DFT results

formula	system	functional	remark	result
short-circuited Mo(110)/Hf₀.₅Zr₀.₅O₂(001)/Mo(110) capacitor with a polar Pca2_1 film	8 cation planes thick, ordered alloy, bcc Mo strained to fit the film, abrupt single-domain model, polarization counted from cubic fluorite, with 1/2 O removed and 1/2 F added for each outermost cation at its top interface, polarized toward the top interface, at the interface that the polarization points away from	r2SCAN+rVV10	not checked against measurements	distance from the film's outermost cations to the electrode's first plane 2.79 Å; buckling of the electrode's first plane 0.27 Å; Bader charge of the nearer half of the electrode 3.09 e/nm²; mean Bader charge of the film's outermost O -1.24 e; greatest height of the film's O beyond its outermost cations 1.48 Å
short-circuited Ru(0001)/Hf₀.₅Zr₀.₅O₂(111)/Ru(0001) capacitor with a polar Pca2_1 film	6 cation planes thick, ordered alloy, hcp Ru strained to fit the film, abrupt single-domain model, polarization counted from cubic fluorite, with 1/2 O added and 1/2 H added for each outermost cation at its top interface, polarized toward the top interface, at the interface that the polarization points away from	r2SCAN+rVV10	not checked against measurements; the film became distorted at an interface	distance from the film's outermost cations to the electrode's first plane 2.91 Å; buckling of the electrode's first plane 0.15 Å; Bader charge of the nearer half of the electrode 1.58 e/nm²; mean Bader charge of the film's outermost O -1.24 e; greatest height of the film's O beyond its outermost cations 1.01 Å
shorted PbTiO₃-based FeCAP (P4mm phase, (001) orientation) with Pt(001) electrodes	17 cation planes thick, ending in TiO2, fcc Pt strained to fit the film, abrupt single-domain model, with Sn in place of all the outermost cations at its top interface, polarized toward the top interface, at the interface that the polarization points toward	r2SCAN+rVV10	not checked against measurements	distance from the film's outermost cations to the electrode's first plane 2.19 Å; buckling of the electrode's first plane 0.00 Å; Bader charge of the nearer half of the electrode -2.39 e/nm²; mean Bader charge of the film's outermost O -1.22 e; greatest height of the film's O beyond its outermost cations -0.79 Å
shorted capacitor of monoclinic (P21/c) HfO2 (001) between Si-ended CoSi2(001) electrodes	8 cation planes thick, clamped to the polar phase's lattice, twofold axis a along the polar phase's long axis, fluorite-type CoSi2 strained to fit the film, abrupt single-domain model, at the narrower of its two interfaces	r2SCAN+rVV10	not checked against measurements; the electrode is strained by up to 5.6%	distance from the film's outermost cations to the electrode's first plane 2.61 Å; buckling of the electrode's first plane 0.14 Å; Bader charge of the nearer half of the electrode 2.60 e/nm²; mean Bader charge of the film's outermost O -1.48 e; greatest height of the film's O beyond its outermost cations 0.99 Å
short-circuited Mo(110)/HfO₂(001)/Mo(110) capacitor with a polar Pca2_1 film	6 cation planes thick, bcc Mo strained to fit the film, abrupt single-domain model, polarization counted from cubic fluorite, at the interface that the polarization points toward	r2SCAN+rVV10	not checked against measurements	distance from the film's outermost cations to the electrode's first plane 2.57 Å; buckling of the electrode's first plane 0.39 Å; Bader charge of the nearer half of the electrode -0.27 e/nm²; mean Bader charge of the film's outermost O -1.26 e; greatest height of the film's O beyond its outermost cations 0.85 Å
short-circuited Pd(111)/ZrO₂(001)/Pd(111) capacitor with a polar Pca2_1 film	8 cation planes thick, fcc Pd strained to fit the film, abrupt single-domain model, polarization counted from cubic fluorite, at the interface that the polarization points away from	r2SCAN+rVV10	not checked against measurements; the electrode is strained by up to 5.9%	distance from the film's outermost cations to the electrode's first plane 2.85 Å; buckling of the electrode's first plane 0.07 Å; Bader charge of the nearer half of the electrode 1.61 e/nm²; mean Bader charge of the film's outermost O -1.14 e; greatest height of the film's O beyond its outermost cations 1.26 Å
hexagonal wurtzite Zn₀.₆₇Mg₀.₃₃O(0001) slab between the N-terminated (111) surfaces of two TiN electrodes shorted together	8 cation layers thick, ordered alloy with zigzag minority-cation chains, rock-salt TiN strained to match the film, abrupt single-domain model, interface with the polarization pointing away from it	r2SCAN+rVV10	not checked against measurements; the electrode is strained by up to 6.1%; an electrode reconstructed	distance from the film's outermost cations to the electrode's first plane 3.07 Å; buckling of the electrode's first plane 0.41 Å; Bader charge of the nearer half of the electrode 3.29 e/nm²; mean Bader charge of the film's outermost O -1.36 e; greatest height of the film's O beyond its outermost cations 0.65 Å
shorted BaTiO₃-based FeCAP (P4mm phase, (001) orientation) with V(001) electrodes	17 cation planes thick, ending in BaO, bcc V strained to fit the film, abrupt single-domain model, polarity named as it started, at the interface that the polarization points away from	r2SCAN+rVV10	not checked against measurements; the electrode is strained by up to 5.9%; the film lost most of its polarization as it relaxed	distance from the film's outermost cations to the electrode's first plane 2.59 Å; buckling of the electrode's first plane 0.56 Å; Bader charge of the nearer half of the electrode 2.21 e/nm²; mean Bader charge of the film's outermost O -1.30 e; greatest height of the film's O beyond its outermost cations 0.51 Å
tetragonal (P4mm) PbTiO₃(001) sandwiched between SrO-terminated SrRuO₃(001) electrodes under short-circuit conditions	21 cation planes thick, ending in TiO2, cubic perovskite SrRuO3 strained to fit the film, abrupt single-domain model, at the interface that the polarization points toward	r2SCAN+rVV10	not checked against measurements	distance from the film's outermost cations to the electrode's first plane 1.93 Å; buckling of the electrode's first plane 0.23 Å; Bader charge of the nearer half of the electrode 0.18 e/nm²; mean Bader charge of the film's outermost O -1.29 e; greatest height of the film's O beyond its outermost cations -0.15 Å
a shorted capacitor of wurtzite Al0.67Sc0.33N (0001) on Pt(111) and under Al(111)	8 cation planes thick, ordered alloy with zigzag chains of the rarer cation, fcc Pt and fcc Al strained to fit the film, abrupt single-domain model, polarized toward the top interface, at the interface that the polarization points away from	r2SCAN+rVV10	not checked against measurements	distance from the film's outermost cations to the electrode's first plane 2.56 Å; buckling of the electrode's first plane 0.41 Å; Bader charge of the nearer half of the electrode 0.51 e/nm²; mean Bader charge of the film's outermost N -1.83 e; greatest height of the film's N beyond its outermost cations 0.48 Å
tetragonal (P4mm) BaTiO₃(001) sandwiched between RuO₂-terminated SrRuO₃(001) electrodes under short-circuit conditions	13 cation planes thick, ending in BaO, cubic perovskite SrRuO3 strained to fit the film, abrupt single-domain model, at the interface that the polarization points toward	r2SCAN+rVV10	not checked against measurements	distance from the film's outermost cations to the electrode's first plane 1.99 Å; buckling of the electrode's first plane 0.05 Å; Bader charge of the nearer half of the electrode -1.66 e/nm²; mean Bader charge of the film's outermost O -1.19 e; greatest height of the film's O beyond its outermost cations -0.08 Å
short-circuited W(110)/Hf₀.₅Zr₀.₅O₂(001)/W(110) capacitor with a polar Pca2_1 film	8 cation planes thick, ordered alloy, bcc W strained to fit the film, abrupt single-domain model, polarization counted from cubic fluorite, with 1/6 O removed for each outermost cation at its top interface, polarized toward the top interface, at the interface that the polarization points away from	r2SCAN+rVV10	not checked against measurements	distance from the film's outermost cations to the electrode's first plane 2.80 Å; buckling of the electrode's first plane 0.23 Å; Bader charge of the nearer half of the electrode 3.23 e/nm²; mean Bader charge of the film's outermost O -1.25 e; greatest height of the film's O beyond its outermost cations 1.48 Å
short-circuited SrIrO₃(001)/wurtzite AlN(0001)/SrIrO₃(001) capacitor with SrO-terminated electrodes	8 cation planes thick, cubic perovskite SrIrO3 strained to fit the film, abrupt single-domain model, at the interface that the polarization points toward	r2SCAN+rVV10	not checked against measurements; an electrode reconstructed	distance from the film's outermost cations to the electrode's first plane 2.64 Å; buckling of the electrode's first plane 2.12 Å; Bader charge of the nearer half of the electrode -6.13 e/nm²; mean Bader charge of the film's outermost N -2.39 e; greatest height of the film's N beyond its outermost cations -0.34 Å
FE Hf₀.₅Zr₀.₅O₂(001) (Pca2_1) between Si-terminated MoSi₂(001) plates with no voltage across them	8 cation planes thick, ordered alloy, tetragonal MoSi2 strained to fit the film, abrupt single-domain model, polarization counted from cubic fluorite, at the interface that the polarization points toward	r2SCAN+rVV10	not checked against measurements; the film reconstructed here	distance from the film's outermost cations to the electrode's first plane 2.31 Å; buckling of the electrode's first plane 0.07 Å; Bader charge of the nearer half of the electrode -0.24 e/nm²; mean Bader charge of the film's outermost O -1.41 e; greatest height of the film's O beyond its outermost cations 0.63 Å
zero-bias junction of FE Hf₀.₅Zr₀.₅O₂(001) (Pca2_1) with N-terminated VN(111) on both sides	8 cation planes thick, ordered alloy, rock-salt VN strained to fit the film, abrupt single-domain model, polarization counted from cubic fluorite, at the interface that the polarization points toward	r2SCAN+rVV10	not checked against measurements; an electrode reconstructed; the film reconstructed here	distance from the film's outermost cations to the electrode's first plane 2.04 Å; buckling of the electrode's first plane 0.97 Å; Bader charge of the nearer half of the electrode -3.15 e/nm²; mean Bader charge of the film's outermost O -1.26 e; greatest height of the film's O beyond its outermost cations 0.93 Å
a shorted capacitor of tetragonal (P4mm) BaTiO3 (001) between Pd(001) electrodes	17 cation planes thick, ending in BaO, fcc Pd strained to fit the film, abrupt single-domain model, at the interface that the polarization points away from	r2SCAN+rVV10	not checked against measurements	distance from the film's outermost cations to the electrode's first plane 2.60 Å; buckling of the electrode's first plane 0.46 Å; Bader charge of the nearer half of the electrode 0.13 e/nm²; mean Bader charge of the film's outermost O -1.22 e; greatest height of the film's O beyond its outermost cations 0.25 Å
wurtzite AlN(0001) film sandwiched between two Cr(110) electrodes under short-circuit boundary conditions	8 cation planes thick, bcc Cr strained to fit the film, abrupt single-domain model, at the interface that the polarization points away from	r2SCAN+rVV10	not checked against measurements	distance from the film's outermost cations to the electrode's first plane 2.47 Å; buckling of the electrode's first plane 0.48 Å; Bader charge of the nearer half of the electrode 4.76 e/nm²; mean Bader charge of the film's outermost N -2.21 e; greatest height of the film's N beyond its outermost cations 0.69 Å
(001)-oriented ferroelectric BaTiO₃ film (P4mm) sandwiched between short-circuited cobalt-terminated CoAl(001) electrodes	17 cation planes thick, ending in BaO, CsCl-type CoAl strained to fit the film, abrupt single-domain model, at the interface that the polarization points away from	r2SCAN+rVV10	not checked against measurements	distance from the film's outermost cations to the electrode's first plane 2.31 Å; buckling of the electrode's first plane 0.27 Å; Bader charge of the nearer half of the electrode 0.75 e/nm²; mean Bader charge of the film's outermost O -1.28 e; greatest height of the film's O beyond its outermost cations 0.24 Å
hexagonal wurtzite Al₀.₇₅Sc₀.₂₅N(0001) slab between the N-terminated (111) surfaces of two ZrN electrodes shorted together	8 cation planes thick, ordered alloy with zigzag chains of the rarer cation, rock-salt ZrN strained to fit the film, single domain, at the interface that the polarization points toward	r2SCAN+rVV10	not checked against measurements; an electrode reconstructed; an interface reacted	distance from the film's outermost cations to the electrode's first plane 1.98 Å; buckling of the electrode's first plane 0.09 Å; Bader charge of the nearer half of the electrode -4.86 e/nm²; mean Bader charge of the film's outermost N -2.25 e; greatest height of the film's N beyond its outermost cations -0.49 Å
a shorted capacitor of wurtzite AlN (0001) between Ru(0001) electrodes	10 cation planes thick, hcp Ru strained to fit the film, abrupt single-domain model, at the interface that the polarization points toward	r2SCAN+rVV10	not checked against measurements	distance from the film's outermost cations to the electrode's first plane 2.50 Å; buckling of the electrode's first plane 0.03 Å; Bader charge of the nearer half of the electrode -5.52 e/nm²; mean Bader charge of the film's outermost N -2.38 e; greatest height of the film's N beyond its outermost cations -0.63 Å
shorted capacitor of polar (Pca21) Hf0.5Zr0.5O2 (001) on W(110) and under Mo(110)	8 cation planes thick, ordered alloy, bcc W and bcc Mo strained to fit the film, abrupt single-domain model, polarization counted from cubic fluorite, polarized away from the top interface, at the interface that the polarization points toward	r2SCAN+rVV10	not checked against measurements	distance from the film's outermost cations to the electrode's first plane 2.56 Å; buckling of the electrode's first plane 0.34 Å; Bader charge of the nearer half of the electrode -0.08 e/nm²; mean Bader charge of the film's outermost O -1.26 e; greatest height of the film's O beyond its outermost cations 0.91 Å
shorted capacitor of monoclinic (P21/c) HfO2 (001) between Ti-ended TiN(111) electrodes	8 cation planes thick, clamped to the polar phase's lattice, twofold axis a along the polar phase's long axis, rock-salt TiN strained to fit the film, abrupt single-domain model, at the narrower of its two interfaces	r2SCAN+rVV10	not checked against measurements	distance from the film's outermost cations to the electrode's first plane 2.63 Å; buckling of the electrode's first plane 0.31 Å; Bader charge of the nearer half of the electrode 5.35 e/nm²; mean Bader charge of the film's outermost O -1.38 e; greatest height of the film's O beyond its outermost cations 1.31 Å
short-circuited capacitor of (001)-oriented monoclinic ZrO₂ (space group P21/c) with (110)-oriented molybdenum electrodes	8 cation planes thick, clamped to the polar phase's lattice, twofold axis a along the polar phase's long axis, bcc Mo strained to fit the film, abrupt single-domain model, at the narrower of its two interfaces	r2SCAN+rVV10	not checked against measurements	distance from the film's outermost cations to the electrode's first plane 2.74 Å; buckling of the electrode's first plane 0.52 Å; Bader charge of the nearer half of the electrode 1.62 e/nm²; mean Bader charge of the film's outermost O -1.28 e; greatest height of the film's O beyond its outermost cations 1.31 Å
hexagonal wurtzite ZnO(0001) slab between the Si-terminated (111) surfaces of two NiSi₂ electrodes shorted together	8 cation planes thick, fluorite-type NiSi2 strained to fit the film, abrupt single-domain model, at the interface that the polarization points away from	r2SCAN+rVV10	not checked against measurements	distance from the film's outermost cations to the electrode's first plane 2.44 Å; buckling of the electrode's first plane 0.01 Å; Bader charge of the nearer half of the electrode 4.74 e/nm²; mean Bader charge of the film's outermost O -1.40 e; greatest height of the film's O beyond its outermost cations 0.77 Å